DFT results

r2SCAN+rVV10 run on monoclinic Ga2Al2N3P in Cm, #8 (remark: doubtful: the gap is so narrow that the bands may be crossed or inverted) finished: calculated bandgap energy = 0.09 eV
HSE run on PdAl2 in Fm-3m, at 8 GPa finished: calculated bandgap energy = 0.00 eV
r2SCAN+SOC run on cubic potassium hexafluoropalladate(IV) in Fm-3m, #225 finished: calculated bandgap energy = 2.72 eV
HSE run on monoclinic Sr3MoS6 in P21/c, #14 finished: calculated bandgap energy = 0.68 eV
PBEsol+DMFT run on Nb5CoZn4 in P4/mmm, on the lattice of Hf5CoZn4 finished: calculated bandgap energy = 0.00 eV
PBEsol+DMFT run on trigonal Co2NiAg3 in P3m1, #156, +1% (0001) biaxial strain finished: calculated bandgap energy = 0.00 eV
HSE run on orthorhombic Ga2AlAs3 in Cmc21, #36, ordered, space group Cmc21, 56% unlike pairs finished: calculated bandgap energy = 1.70 eV
HSE run on monoclinic Rb3SiTe3 in C2/m, #12, constrained to the K3SiTe3 lattice finished: calculated bandgap energy = 2.70 eV
optB88-vdW run on MnP-type ruthenium monophosphide, under an applied pressure of 12 GPa finished: calculated bandgap energy = 0.00 eV
HSE run on orthorhombic lead titanium oxide in Amm2, #38 finished: calculated bandgap energy = 3.13 eV
GW (G0W0 from HSE06) run on Hg2Mg2SSe3 in P3m1 finished: calculated bandgap energy = 1.49 eV
HSE run on MnRh2Al in P4/mmm finished: calculated bandgap energy = 0.00 eV
HSE run on rhombohedral Sr2BiI in R-3m, #166 finished: calculated bandgap energy = 1.56 eV
r²SCAN run on orthorhombic IrAsTe in Pca21, #29, uniaxial [010] strain of -0.75% finished: calculated bandgap energy = 0.95 eV
PBE0 run on trigonal In5Ga2AlN8 in P3m1, #156 finished: calculated bandgap energy = 1.86 eV
PBE0 run on orthorhombic BaYAlO4 in Imma, #74, constrained to the BaScAlO4 lattice finished: calculated bandgap energy = 4.51 eV
revTPSS run on orthorhombic Ti3C2N in Immm, #71 finished: calculated bandgap energy = 0.00 eV
HSE run on monoclinic MgHg2Zn2Te5 in C2, #5 finished: calculated bandgap energy = 1.12 eV
LDA run on tetragonal Ca2IrO4 in I4/mmm, #139 finished: calculated bandgap energy = 0.00 eV
HSE06+D3(BJ) run on Mo3SSe5 in Cm finished: calculated bandgap energy = 1.38 eV
rev-vdW-DF2 run on rhombohedral Sb3S4 in R-3m, #166 finished: calculated bandgap energy = 0.00 eV
HSE run on CrRh2 in Pnma finished: calculated bandgap energy = 0.00 eV
PBEsol+DMFT run on tetragonal Nb8Rh in I4/mmm, #139 finished: calculated bandgap energy = 0.00 eV
HSE run on trigonal CdHgZnTe3 in P3m1, #156 finished: calculated bandgap energy = 0.94 eV